Simulation summary

Boltzmann equation in r2SCAN+rVV10 run on Ag₂MgGeTe₄ (I4̄) finished: relative coherence contribution to the lattice thermal conductivity at 300 K (BTE, r2SCAN) = 9.39 %, κph anisotropy ratio (max/min, 300 K, r2SCAN-BTE) = 1.10, lattice contribution to the thermal conductivity along the least conducting axis at 300 K, calculated by solving the BTE with the r²SCAN functional = 0.84 W m-1 K-1, r2SCAN BTE mode-averaged phonon linewidth normalized by frequency at 300 K = 4.21 %, BTE-calculated mean phonon thermal conductivity κph at 300 K using the r²SCAN functional = 0.90 W m-1 K-1
Boltzmann equation in r2SCAN+U run on Ba2AlV2F11 (P32) finished: relative contribution of phonon coherences to the lattice thermal conductivity at 300 K (BTE, r2SCAN+U) = 64.23 %, mean relative phonon linewidth at 300 K (r2SCAN+U) = 5.2 %
r2SCAN+rVV10 run on LaAu₃In₄(100) surface (P4/mmm) finished: specific surface energy = 1.03 J/m2
r²SCAN run on CaCdSi₂P₄(110) surface (I4̄) finished: specific surface energy = 0.74 J/m2
r2SCAN+rVV10 run on K₂Mo₂O₇ (P1̄) finished: shear modulus = 18 GPa, Young modulus = 46 GPa
r2SCAN's bands with HSE06's correction to the gap (with spin-orbit coupling) run on Cd₈Se₇S (F4̄3m), temperature: 300, carriers: electrons, doping: 19 finished: calculated energy gap including spin-orbit interaction = 1.41 eV
r²SCAN run on BaCrTeO₆ (C2) (remark: without LO-TO splitting) finished: top zone-centre optical mode = 711 1/cm
r²SCAN run on YIn₂Sn (P4/mmm) finished: calculated band gap = 0.00 eV
Boltzmann equation in r2SCAN run on MgIn₂Te₄ (I4̄) finished: relative coherence contribution to the lattice thermal conductivity at 300 K (BTE, r2SCAN) = 1.17 %, κph anisotropy ratio (max/min, 300 K, r2SCAN-BTE) = 1.31, lattice contribution to the thermal conductivity along the least conducting axis at 300 K, calculated by solving the BTE with the r²SCAN functional = 2.75 W m-1 K-1, r2SCAN BTE mode-averaged phonon linewidth normalized by frequency at 300 K = 1.03 %, BTE-calculated mean phonon thermal conductivity κph at 300 K using the r²SCAN functional = 3.04 W m-1 K-1, r²SCAN κl,avg at T = 300 K and grain size d = 20 nm = 0.876 W m-1 K-1
r2SCAN+rVV10 run on Ge₂Te₃ (C2/m), temperature: 300, grain: 20 finished: r2SCAN-BTE phonon thermal conductivity at 300 K, maximised over all directions = 0.68 W m-1 K-1, average LTC at 300 K excluding isotope scattering, from r2SCAN Boltzmann transport calculations = 0.57 W m-1 K-1, relative weight of four-phonon processes in the scattering of heat-conducting phonons at 300 K (r2SCAN Boltzmann transport) = 22.5 %, MFP below which phonons contribute 50% of κ_lat at 300 K (r²SCAN, BTE) = 3.8 nm, lattice thermal conductivity along the a axis at 300 K from the Boltzmann transport equation with r2SCAN = 0.64 W m-1 K-1, phonon thermal conductivity along b at 300 K from r²SCAN Boltzmann transport calculations = 0.68 W m-1 K-1
r2SCAN+rVV10 run on MgCdTe₂ (P4̄m2) finished: shear modulus = 13 GPa, Young modulus = 36 GPa
HSE06 run on Rb₂Sn₂O₃ (R3̄m) finished: calculated direct band gap = 1.79 eV, calculated energy gap including spin-orbit interaction = 1.69 eV, crystallographic density Dx = 4.57 g/cm^3, decomposition energy (negative if stable) = -57 meV/atom